formula; symmetry; theory; formation energy [eV atom⁻¹]
KNbTe2; P63/mmc; optB86b-vdW; -0.68
tetragonal VW5Ir2Pt4; I-4m2; DFT-r2SCAN; -0.29
tetragonal SrSiP2; P41212; DFT-r2SCAN; -0.84
MgCu4P2; P42/mnm; DFT-r2SCAN; -0.26